| crystal | space group | theory | result |
|---|---|---|---|
| InGa2Se3 | C2/c | r2SCAN+rVV10 | energy of formation -0.66 eV per atom |
| MoTeSe | P$\bar{3}$m1, #164 | r2SCAN+D4 | calculated band gap 0.64 eV |